{"formula": "Ge4 W1 Zr1", "sg": "P2", "case": "+1.5% biaxial strain in the (001) plane", "xc": "GGA-PBE", "maximum distance from W to its first-shell neighbors [Å]": 2.964, "out-of-plane strain normal to (001) [%]": -0.717}
{"formula": "Mo1 Si6 W2", "sg": "C222", "case": "+2% biaxial strain in the (001) plane", "xc": "GGA-PBE", "maximum distance from W to its first-shell neighbors [Å]": 2.740, "out-of-plane strain normal to (001) [%]": -1.248}
{"formula": "Re1 Se6 Sn1 W1", "sg": "Cm", "case": "-1% biaxial strain in the (001) plane", "xc": "PBE+D3(BJ)", "maximum distance from W to its first-shell neighbors [Å]": 2.629, "out-of-plane strain normal to (001) [%]": 0.486}
{"formula": "HfWO5", "sg": "Cm", "case": "+0.5% biaxial strain in the (100) plane", "xc": "GGA-PBEsol", "maximum distance from W to its first-shell neighbors [Å]": 2.146, "out-of-plane strain normal to (100) [%]": -0.425}
{"formula": "Hf1 P4 W2 Zr1", "sg": "Pmm2", "case": "-0.75% biaxial strain in the (010) plane", "xc": "r²SCAN", "maximum distance from W to its first-shell neighbors [Å]": 2.535, "out-of-plane strain normal to (010) [%]": 0.628}
{"formula": "Mo1 S8 Ta2 W1", "sg": "Cm", "case": "+2.4% biaxial strain in the (001) plane", "xc": "r2SCAN+D3(BJ)", "maximum distance from W to its first-shell neighbors [Å]": 2.436, "out-of-plane strain normal to (001) [%]": -1.176}
{"formula": "W4Se7Te", "sg": "Cm", "case": "-0.8% uniaxial strain along [010]", "xc": "PBE+D3(BJ)", "maximum distance from W to its first-shell neighbors [Å]": 2.712, "average transverse strain [%]": 0.132}
{"formula": "Nb1 Si6 W2", "sg": "Fmmm", "case": "-2% uniaxial strain along [001]", "xc": "GGA-PBEsol", "maximum distance from W to its first-shell neighbors [Å]": 2.655, "average transverse strain [%]": 0.285}
{"formula": "Mo1 S2 Se2 W1", "sg": "Cm", "case": "+1.2% uniaxial strain along [001]", "xc": "PBE+D3(BJ)", "maximum distance from W to its first-shell neighbors [Å]": 2.538, "average transverse strain [%]": -0.270}
{"formula": "O5 V1 W1", "sg": "Pmn21", "case": "+1.2% biaxial strain in the (001) plane", "xc": "r²SCAN", "maximum distance from W to its first-shell neighbors [Å]": 2.207, "out-of-plane strain normal to (001) [%]": -0.826}
{"formula": "ordered W0.5Mo0.5", "sg": "Ama2", "case": "+0.8% biaxial strain in the (010) plane", "xc": "r²SCAN", "maximum distance from W to its first-shell neighbors [Å]": 3.122, "out-of-plane strain normal to (010) [%]": -0.713}
{"formula": "W3MoSe8", "sg": "Pmm2", "case": "+3.6% uniaxial strain along [010]", "xc": "PBE+D3(BJ)", "maximum distance from W to its first-shell neighbors [Å]": 2.537, "average transverse strain [%]": -0.139}